Simulation summary

optB88-vdW gives monoclinic AlAgCsF6 (#5) (keeping the RbAgAlF6 lattice) a density of states within about 0.2 eV of the Fermi energy of 0.727 states/eV per atom.

r2SCAN predicts that rhombohedral GaInSSe2 (#160) has an electron effective mass of 0.15 m₀.

r2SCAN gives orthorhombic MgSiPSb (#24) a calculated bandgap energy of 1.1 eV.

r2SCAN gives monoclinic ordered CdAs1.25P0.75 (#3) an average distance between As and its 4 nearest neighbours of 2.552 Å and an average distance between P and its 4 nearest neighbours of 2.478 Å.